tetragonal Re2CuNaO8 [I-4, #82] by SevenNet-l3i5 (machine-learned potential) → elastic constant C11 34.49 GPa, elastic constant C12 46.10 GPa, elastic constant C13 38.63 GPa, elastic constant C33 41.90 GPa, elastic constant C44 -5.97 GPa
tetragonal BiAgO2 [P4mm, #99] by PBE+D3(BJ) (remark: doubtful: the cell is unstable against strain in DFT) → elastic constant C11 59.66 GPa, elastic constant C12 150.7 GPa, elastic constant C13 40.87 GPa, elastic constant C33 52.88 GPa, elastic constant C44 13.37 GPa
tetragonal Al2GaBiSb4 [P-4m2, #115] by DFT-PBE (remark: doubtful: the cell is unstable against strain in DFT) → elastic constant C11 67.32 GPa, elastic constant C12 20.27 GPa, elastic constant C13 33.99 GPa, elastic constant C33 67.50 GPa, elastic constant C44 -81.95 GPa
trigonal ZnPbSSe [P3m1, #156] by PET-OMat-S (machine-learned potential) → elastic constant C11 53.93 GPa, elastic constant C12 25.05 GPa, elastic constant C13 26.23 GPa, elastic constant C33 55.68 GPa, elastic constant C44 -14.81 GPa
hexagonal AlCd3 [P-6m2, #187] by PET-OMat-S (machine-learned potential) → elastic constant C11 72.49 GPa, elastic constant C12 43.72 GPa, elastic constant C13 31.12 GPa, elastic constant C33 57.45 GPa, elastic constant C44 -2.13 GPa
Cu2NI [P-4m2] by SevenNet-l3i5 (machine-learned potential) (remark: doubtful: it relaxed to a cell whose proportions differ from the given one's by over 8%) → elastic constant C11 166.1 GPa, elastic constant C12 58.09 GPa, elastic constant C13 49.46 GPa, elastic constant C33 127.6 GPa, elastic constant C44 -11.39 GPa
tetragonal Au4NCl [I-4m2, #119] by PET-OMAD-S (machine-learned potential) → elastic constant C11 107.2 GPa, elastic constant C12 132.2 GPa, elastic constant C13 90.64 GPa, elastic constant C33 130.7 GPa, elastic constant C44 -12.26 GPa
Cs2PbBrI5 [I4mm] by PET-OMAD-S (machine-learned potential) → elastic constant C11 13.75 GPa, elastic constant C12 14.41 GPa, elastic constant C13 8.24 GPa, elastic constant C33 13.80 GPa, elastic constant C44 5.42 GPa